Simulation summary

In2Se3 (10-10)/La2O2Te (101) junction by r2SCAN+rVV10 => interface separation energy 0.558 J/m², shortest interfacial contact distance 2.84 Å, interface dipole 2.30 eV